Simulation summary

Task: estimate the binary-encounter-Bethe (BEB) theory on G0W0 levels//ωB97X-D3(BJ) result for gaseous V(SiH3)3 (name: tris(silyl)vanadium) (remark: not checked against measurements).
Answer: electron-impact TICS at 50 eV 20.2 Å², electron-impact TICS at 70 eV 20.2 Å², electron-impact TICS at 100 eV 18.8 Å², electron-impact TICS at 200 eV 14.1 Å², electron-impact TICS at 500 eV 8.00 Å² and electron-impact TICS at 1000 eV 4.78 Å²

Task: estimate the binary-encounter-Bethe (BEB) theory on G0W0 levels//ωB97X-D3(BJ) result for gaseous W(CO)2 (name: dicarbonyltungsten) (remark: not checked against measurements).
Answer: electron-impact TICS at 50 eV 13.1 Å², electron-impact TICS at 70 eV 13.7 Å², electron-impact TICS at 100 eV 13.3 Å², electron-impact TICS at 200 eV 10.7 Å², electron-impact TICS at 500 eV 6.40 Å² and electron-impact TICS at 1000 eV 3.91 Å²

Q: What does binary-encounter-Bethe (BEB) theory on G0W0 levels//ωB97X-D3(BJ) give for gaseous Co(CO)(NO)(PH3) (name: carbonyl(nitrosyl)(phosphine)cobalt) (remark: not checked against measurements; spin-contaminated)?
A: The electron-impact TICS at 50 eV is 13.9 Å², the electron-impact TICS at 70 eV is 15.2 Å², the electron-impact TICS at 100 eV is 15.4 Å², the electron-impact TICS at 200 eV is 13.2 Å², the electron-impact TICS at 500 eV is 8.43 Å² and the electron-impact TICS at 1000 eV is 5.31 Å².

Q: What does binary-encounter-Bethe (BEB) theory on G0W0 levels//ωB97X-D3(BJ) give for gaseous Si(NMe2)2(OEt) (name: bis(dimethylamido)(ethoxo)silicon) (remark: not checked against measurements)?
A: The electron-impact TICS at 50 eV is 26.9 Å², the electron-impact TICS at 70 eV is 28.4 Å², the electron-impact TICS at 100 eV is 27.6 Å², the electron-impact TICS at 200 eV is 21.8 Å², the electron-impact TICS at 500 eV is 12.8 Å² and the electron-impact TICS at 1000 eV is 7.73 Å².

Task: estimate the binary-encounter-Bethe (BEB) theory on Hartree-Fock orbitals with an ωB97M-V threshold result for gaseous RhCp(CO)(thf) (name: carbonyl(cyclopentadienyl)(tetrahydrofuran)rhodium) (remark: not checked against measurements).
Answer: electron-impact TICS at 50 eV 28.3 Å², electron-impact TICS at 70 eV 30.4 Å², electron-impact TICS at 100 eV 30.1 Å², electron-impact TICS at 200 eV 24.5 Å², electron-impact TICS at 500 eV 14.7 Å² and electron-impact TICS at 1000 eV 8.99 Å²

Task: estimate the binary-encounter-Bethe (BEB) theory on G0W0 levels//ωB97X-D3(BJ) result for gaseous Zr(NMe2)(OH)2 (name: (dimethylamido)dihydroxozirconium) (remark: not checked against measurements).
Answer: electron-impact TICS at 50 eV 17.6 Å², electron-impact TICS at 70 eV 18.6 Å², electron-impact TICS at 100 eV 18.2 Å², electron-impact TICS at 200 eV 14.6 Å², electron-impact TICS at 500 eV 8.66 Å² and electron-impact TICS at 1000 eV 5.27 Å²

Task: estimate the binary-encounter-Bethe (BEB) theory on G0W0 levels//ωB97X-D3(BJ) result for gaseous ZrCpCl (name: chloro(cyclopentadienyl)zirconium) (remark: not checked against measurements).
Answer: electron-impact TICS at 50 eV 20.7 Å², electron-impact TICS at 70 eV 21.3 Å², electron-impact TICS at 100 eV 20.3 Å², electron-impact TICS at 200 eV 15.7 Å², electron-impact TICS at 500 eV 9.01 Å² and electron-impact TICS at 1000 eV 5.42 Å²

Q: What does binary-encounter-Bethe (BEB) theory on G0W0 levels//ωB97X-D3(BJ) give for gaseous Ru(C6H6)(cod) (name: (benzene)(1,5-cyclooctadiene)ruthenium) (remark: not checked against measurements)?
A: The electron-impact TICS at 50 eV is 44.5 Å², the electron-impact TICS at 70 eV is 46.1 Å², the electron-impact TICS at 100 eV is 44.3 Å², the electron-impact TICS at 200 eV is 34.6 Å², the electron-impact TICS at 500 eV is 20.1 Å² and the electron-impact TICS at 1000 eV is 12.1 Å².

Task: estimate the binary-encounter-Bethe (BEB) theory on G0W0 levels//ωB97X-D3(BJ) result for gaseous Mo(PMe3) (name: (trimethylphosphine)molybdenum) (remark: not checked against measurements; a ground state's spin is unsure).
Answer: electron-impact TICS at 50 eV 21.7 Å², electron-impact TICS at 70 eV 21.9 Å², electron-impact TICS at 100 eV 20.5 Å², electron-impact TICS at 200 eV 15.6 Å², electron-impact TICS at 500 eV 8.89 Å² and electron-impact TICS at 1000 eV 5.32 Å²

Task: estimate the binary-encounter-Bethe (BEB) theory on G0W0 levels//ωB97X-D3(BJ) result for gaseous Fe(allyl) (name: (allyl)iron) (remark: not checked against measurements; a ground state's spin is unsure).
Answer: electron-impact TICS at 50 eV 11.7 Å², electron-impact TICS at 70 eV 12.3 Å², electron-impact TICS at 100 eV 12.0 Å², electron-impact TICS at 200 eV 9.79 Å², electron-impact TICS at 500 eV 6.00 Å² and electron-impact TICS at 1000 eV 3.72 Å²

Task: estimate the binary-encounter-Bethe (BEB) theory on G0W0 levels//ωB97X-D3(BJ) result for gaseous Rh(acac)(CO) (name: (acetylacetonato)(carbonyl)rhodium) (remark: not checked against measurements).
Answer: electron-impact TICS at 50 eV 24.3 Å², electron-impact TICS at 70 eV 26.1 Å², electron-impact TICS at 100 eV 25.8 Å², electron-impact TICS at 200 eV 21.2 Å², electron-impact TICS at 500 eV 12.8 Å² and electron-impact TICS at 1000 eV 7.84 Å²

Task: estimate the binary-encounter-Bethe (BEB) theory on G0W0 levels//ωB97X-D3(BJ) result for gaseous Ir(CO)(CNMe) (name: carbonyl(methyl isocyanide)iridium) (remark: not checked against measurements).
Answer: electron-impact TICS at 50 eV 17.5 Å², electron-impact TICS at 70 eV 18.3 Å², electron-impact TICS at 100 eV 17.8 Å², electron-impact TICS at 200 eV 14.2 Å², electron-impact TICS at 500 eV 8.46 Å² and electron-impact TICS at 1000 eV 5.15 Å²